Calculated properties

Crystal & System & Theory & Remark & Result \\
\hline
amorphous hydrogenated silicon-rich nitride (SiN:H) with 13 atomic percent hydrogen (simulation cell Si$_{52}$N$_{56}$H$_{16}$) & one He atom, energetically preferred site in one glass model, centered 2.15 Å from the nearest atom of the unperturbed network, closest approach He–H at 2.19 Å, guest at rest & r2SCAN+rVV10 & the glass is a bond-switching model & Bader charge on He -0.02 e; displacement of the most displaced atom of the amorphous host 0.05 Å; strain energy stored in the glass 0.00 eV \\
single He atom inserted into amorphous Ru$_{50}$Ta$_{50}$ & in one cell, at the highest saddle of the easiest endless path, with nearby atoms Ta 2.00, Ta 2.01, Ta 2.25, Ta 2.36, Ta 2.53 Å away & r2SCAN & a learned potential made the glass & Bader charge on He -0.20 e; estimated helium partial volume v_He 7.3 Å3; max. host atom displacement (Ta moves most) 0.32 Å \\
glassy TiSi$_{2}$O$_{6}$ & one He atom, at one cell's bottleneck, in a ring of 3 Ti, 3 Si and 6 O atoms, centred 2.24 Å from the nearest atom of the undisturbed glass, closest contact He to O 2.38 Å, at the transition state & r2SCAN+rVV10 & a learned potential made the glass & Bader charge on He -0.02 e; displacement of the most displaced atom of the amorphous host 0.16 Å; strain energy stored in the glass 0.05 eV \\